N on Si's site in diamond cubic Si [Fd-3m] (charge -1, atom: Si with 1 N at 1.83 Å and 3 Si at 2.35 to 2.43 Å, 1.8 Å from the defect) was studied in HSE06 ΔSCF on r2SCAN geometries (remark: such values missed their lab check; one k-point can split like atoms by about 0.3 eV; the frozen core may make Si's shifts 10 to 20% too large), where its ΔE$_B$(Si 2p) relative to the perfect crystal equals 0.67 eV.

Within r2SCAN ΔSCF on HSE06 geometries, a Si atom (bonded to 1 O at 1.64 Å and 3 C at 1.85 to 1.91 Å; 1.8 Å from the defect's centre; 0.1 Å into the 4H-SiC from the interface) at a C dangling bond (backed by three Si) (charge 0; spin moment 1 μB; 0.4 Å into the 4H-SiC from the interface) in a stack of SiO2 on 4H-SiC(1-100) (remark: atoms' shifts narrowly missed their lab check; one small model of the interface; the mean of any spin-split line; the frozen core made Si's shifts 12% too large in test molecules) is found to have a Si 2p binding energy minus its average over interior sites of the 4H-SiC without the defect of 0.72 eV.

A Si atom (bonded to 4 O at 1.59 to 1.65 Å; 4.1 Å into the amorphous SiO2 from the electrode's outer plane) in a stack of junction of amorphous HfO$_2$ and amorphous SiO$_2$ between TiN(001) slabs with its oxygen content raised by 1.7 atoms per square nanometer was studied in PBEsol ΔSCF on r2SCAN geometries (remark: atoms' shifts narrowly missed their lab check; one small model of the interface; the shift's zero is unsure by a few tenths of an eV; the frozen core made Si's shifts 12% too large in test molecules), where its Si 2p CLS vs. mean BE in a-SiO$_2$ at 3–5.5 Å from the metal equals 0.52 eV, its initial-state contribution to the Si 2p core-level shift relative to the mean line in the amorphous SiO$_2$ at 3 to 5.5 Å from the metal equals 0.28 eV and its final-state part of the Si 2p CLS (vs. a-SiO$_2$ mean, 3–5.5 Å from the metal) equals 0.24 eV.

A Si atom (bonded to 1 O at 1.68 Å and 3 Si at 2.33 to 2.58 Å; 1.4 Å from the defect's centre; 0.7 Å into the Si from the interface) at an O vacancy (charge 0; 0.3 Å into the Si from the interface) in a stack of SiO2 on Si(001) was studied in HSE06 ΔSCF (remark: atoms' shifts narrowly missed their lab check; one small model of the interface; the frozen core made Si's shifts 12% too large in test molecules), where its Si 2p core-level shift relative to the mean binding energy inside defect-free Si equals 1.16 eV.